{"compound": "α-cristobalite SiO2(101) surface with 4.9 single silanol groups per nm²", "system": "band of the Si-O stretch of OH bonded to Si and Sn (one mode per cell) at the reacting site after the step Sn-O-H* + HfCl4 → Sn-O-HfCl3* + HCl (earlier: SnCl4 binds at O-H and loses Cl as HCl, then H2O replaces the grafted group's Cl with OH, releasing HCl (three times)), 1.6 nm² per periodic cell", "method": "PBEsol", "remark": "not checked against measurements; the product may have lower forms; less sure, as it couples to atoms that were held; rough, from few k-points", "absolute IR intensity A per cell (E ∥ surface, both directions summed) [km/mol]": 220}